Q: What does r2SCAN with a full core hole give for an O atom (of a hydroxyl; neighbours Ga at 1.91 Å (which has 4 O), Ga at 1.93 Å (5 O); H at 0.983 Å; 0.98 Å from the defect) at interstitial H (charge +1; as a hydroxyl; nearest metals Ga at 2.4 Å, Ga at 2.4 Å, Ga at 2.8 Å, Zn at 2.9 Å and Ga at 3.0 Å) in amorphous In-Ga-Zn oxide (In:Ga:Zn = 1:4:1) (remark: such values missed their lab check; a learned potential made the glass)?
A: The change in oxygen K-edge X-ray absorption onset energy from that of the same atom without the defect is 1.40 eV and the O K-edge XANES centroid shift (same atom, with defect minus without) is 0.82 eV.

Task: estimate the r2SCAN with half a core hole result for an O atom (neighbours Ga at 1.83 Å (which has 4 O), Ga at 1.84 Å (4 O), In at 2.33 Å (4 O); 3.62 Å from the defect) at an O vacancy (charge 0; the missing O was bonded to 1 In, 1 Ga and 1 Zn; nearest metals Zn at 1.5 Å, In at 1.6 Å, Ga at 2.6 Å, Ga at 3.3 Å and In at 3.7 Å) in a-InGaZnO<sub>4</sub> cooled at a rate of 3 × 10¹² K/s (remark: such values missed their lab check; a learned potential made the glass).
Answer: change in oxygen K-edge X-ray absorption onset energy from that of the same atom without the defect -0.35 eV and O K-edge XANES centroid shift (same atom, with defect minus without) -0.05 eV

Task: estimate the r2SCAN with half a core hole result for an O atom (neighbours Ga at 1.84 Å (which has 4 O), Ga at 1.93 Å (6 O), Ga at 1.93 Å (5 O); 3.26 Å from the defect) at an O vacancy (charge 0; the missing O was bonded to 1 In and 3 Ga; nearest metals Ga at 1.3 Å, In at 2.2 Å, Ga at 2.4 Å, Ga at 3.0 Å and In at 3.5 Å) in a-InGaO (In:Ga = 1:5) (remark: such values missed their lab check; a learned potential made the glass).
Answer: change in oxygen K-edge X-ray absorption onset energy from that of the same atom without the defect -0.33 eV and O K-edge XANES centroid shift (same atom, with defect minus without) 0.45 eV

Task: estimate the r2SCAN with half a core hole result for an O atom (of a hydroxyl; neighbours Ga at 1.90 Å (which has 4 O), Ga at 1.95 Å (5 O); H at 0.967 Å; 0.97 Å from the defect) at interstitial H (charge +1; as a hydroxyl; nearest metals Ga at 2.4 Å, Ga at 2.5 Å, Zn at 2.9 Å, In at 3.1 Å and Ga at 3.2 Å) in amorphous InGaZnO_x (In/Ga/Zn molar ratio 1/2/1) (remark: such values missed their lab check; a learned potential made the glass).
Answer: change in oxygen K-edge X-ray absorption onset energy from that of the same atom without the defect 2.29 eV and O K-edge XANES centroid shift (same atom, with defect minus without) 1.49 eV

Task: estimate the LAK with a full core hole on r2SCAN geometries result for an O atom (of a hydroxyl; neighbours Zn at 2.07 Å (which has 4 O), In at 2.16 Å (5 O), In at 2.20 Å (6 O); H at 0.966 Å; 0.97 Å from the defect) at interstitial H (charge +1; as a hydroxyl; nearest metals Zn at 2.5 Å, Zn at 2.6 Å, In at 2.6 Å, In at 2.6 Å and Zn at 2.8 Å) in a-InZnO (In:Zn = 1:2) (remark: such values missed their lab check; a learned potential made the glass).
Answer: change in oxygen K-edge X-ray absorption onset energy from that of the same atom without the defect 0.97 eV and O K-edge XANES centroid shift (same atom, with defect minus without) 0.90 eV

Task: estimate the r2SCAN with half a core hole result for an O atom (of a hydroxyl; neighbours Zn at 2.05 Å (which has 5 O), Zn at 2.06 Å (4 O), In at 2.37 Å (5 O); H at 0.966 Å; 0.97 Å from the defect) at interstitial H (charge +1; as a hydroxyl; nearest metals Zn at 2.5 Å, Zn at 2.6 Å, In at 2.8 Å, Zn at 2.8 Å and Zn at 2.9 Å) in amorphous InGaZnO_x (In/Ga/Zn molar ratio 1/1/2) (remark: such values missed their lab check; a learned potential made the glass).
Answer: change in oxygen K-edge X-ray absorption onset energy from that of the same atom without the defect 2.48 eV and O K-edge XANES centroid shift (same atom, with defect minus without) 1.50 eV

Q: What does LAK with a full core hole on r2SCAN geometries give for an O atom (of a hydroxyl; neighbours Ga at 1.84 Å (which has 4 O), Ga at 1.92 Å (5 O); H at 0.993 Å; 0.99 Å from the defect) at interstitial H (charge +1; as a hydroxyl; nearest metals Ga at 2.3 Å, Ga at 2.4 Å, Ga at 2.6 Å, Ga at 3.3 Å and Ga at 3.3 Å) in a-GaZnO (Ga:Zn = 2:1) (remark: such values missed their lab check; a learned potential made the glass)?
A: The change in oxygen K-edge X-ray absorption onset energy from that of the same atom without the defect is 1.25 eV and the O K-edge XANES centroid shift (same atom, with defect minus without) is 0.95 eV.

Q: What does r2SCAN with half a core hole give for a hydroxyl's O at interstitial H (charge +1) in a-In<sub>2</sub>O<sub>3</sub> (remark: such values missed their lab check; a learned potential made the glass; some sites aren't minima in HSE06; some sites include a lasting rearrangement of the glass)?
A: The O K-edge XANES onset energy shift with respect to the same atom in the defect-free host, 29-site average is 2.25 eV, the defect-induced shift of the O K-edge XAS onset for the same atom (lowest of 29 sites) is 1.48 eV, the defect-induced shift of the O K-edge XAS onset for the same atom (highest of 29 sites) is 2.85 eV, the O K-edge onset shift std. dev. (1σ, 29 sites) is 0.34 eV, the mean O K-edge threshold shift with respect to the defect-free structure at the same site, 6 sites bonded to 2 In is 2.03 eV and the mean O K-edge threshold shift with respect to the defect-free structure at the same site, 22 sites bonded to 3 In is 2.31 eV.

Task: estimate the LAK with a full core hole on r2SCAN geometries result for an O atom (of a hydroxyl; neighbours Zn at 2.06 Å (which has 4 O), In at 2.23 Å (6 O), In at 2.28 Å (5 O); H at 0.982 Å; 0.98 Å from the defect) at interstitial H (charge +1; as a hydroxyl; nearest metals In at 2.4 Å, Zn at 2.5 Å, In at 2.6 Å, Zn at 2.9 Å and In at 3.2 Å) in a-InZnO (In:Zn = 5:1) (remark: such values missed their lab check; a learned potential made the glass).
Answer: change in oxygen K-edge X-ray absorption onset energy from that of the same atom without the defect 2.00 eV and O K-edge XANES centroid shift (same atom, with defect minus without) 0.88 eV

Q: What does LAK with a full core hole on r2SCAN geometries give for an O atom (of a hydroxyl; neighbours In at 2.24 Å (which has 6 O), In at 2.28 Å (5 O), In at 2.33 Å (6 O); H at 1.004 Å; 1.0 Å from the defect) at interstitial H (charge +1; as a hydroxyl; nearest metals In at 2.6 Å, In at 2.6 Å, In at 2.6 Å, In at 2.8 Å and In at 3.2 Å) in a-InGaO (In:Ga = 3:1) (remark: such values missed their lab check; a learned potential made the glass; includes a lasting rearrangement of the glass)?
A: The change in oxygen K-edge X-ray absorption onset energy from that of the same atom without the defect is 1.64 eV and the O K-edge XANES centroid shift (same atom, with defect minus without) is 1.11 eV.

Task: estimate the r2SCAN with a full core hole result for an O atom (neighbours Zn at 2.04 Å (which has 5 O), In at 2.11 Å (6 O), In at 2.18 Å (3 O), In at 2.23 Å (6 O); 3.4 Å from the defect) at an O vacancy (charge 0; the missing O was bonded to 2 In and 2 Zn; nearest metals In at 1.4 Å, Zn at 1.7 Å, In at 2.6 Å, Zn at 2.7 Å and Zn at 3.0 Å) in a-InZnO (In:Zn = 1:1) (remark: such values missed their lab check; a learned potential made the glass; it may ionize in a larger cell).
Answer: change in oxygen K-edge X-ray absorption onset energy from that of the same atom without the defect -0.23 eV and O K-edge XANES centroid shift (same atom, with defect minus without) 0.17 eV

Q: What does LAK with a full core hole on r2SCAN geometries give for an O atom (neighbours Zn at 1.98 Å (which has 4 O), Zn at 2.04 Å (4 O), In at 2.18 Å (5 O), In at 2.26 Å (5 O); 2.41 Å from the defect) at an O vacancy (charge +2; the missing O was bonded to 2 In and 1 Zn; nearest metals Zn at 2.2 Å, In at 2.6 Å, In at 2.6 Å, Zn at 2.9 Å and In at 3.1 Å) in amorphous InGaZnO_x (In/Ga/Zn molar ratio 3/1/2) (remark: such values missed their lab check; a learned potential made the glass)?
A: The change in oxygen K-edge X-ray absorption onset energy from that of the same atom without the defect is 0.16 eV and the O K-edge XANES centroid shift (same atom, with defect minus without) is -0.19 eV.

Q: What does r2SCAN with half a core hole give for an O atom (neighbours Ga at 1.85 Å (which has 5 O), Ga at 1.90 Å (3 O), Zn at 1.97 Å (5 O); 3.24 Å from the defect) at an O vacancy (charge 0; the missing O was bonded to 3 Ga; nearest metals Ga at 1.5 Å, Ga at 1.7 Å, Ga at 2.9 Å, Ga at 3.0 Å and Zn at 3.5 Å) in a-GaZnO (Ga:Zn = 5:1) (remark: such values missed their lab check; a learned potential made the glass)?
A: The change in oxygen K-edge X-ray absorption onset energy from that of the same atom without the defect is -0.46 eV and the O K-edge XANES centroid shift (same atom, with defect minus without) is 0.05 eV.